{"compound": "Ba3Pb2Ge7 (barium lead germanide)", "space_group": "C2/m", "method": "LDA", "remark": "doubtful: it includes the strain energy of another functional's geometry", "enthalpy of mixing ΔH_mix from the R-3m end members BaPb3 and BaGe3 [meV atom⁻¹]": 68.50}
{"compound": "ordered Mg0.4Zn0.6O", "space_group": "Imm2", "system": "copper incorporated on the magnesium sublattice (CuMg), 1 of 6 replaced", "method": "PBE", "computed largest spacing between adjacent energy levels near the Fermi level [eV]": 0.553, "computed energy gap between occupied and unoccupied states [eV]": 0.033, "experimental value": "Mg0.4Zn0.6O (alloy, wurtzite, P63mc): optical gap 4.35 eV (film, 298 K, direct-gap plot, excitonic edge, barrier layer, optical transmittance)"}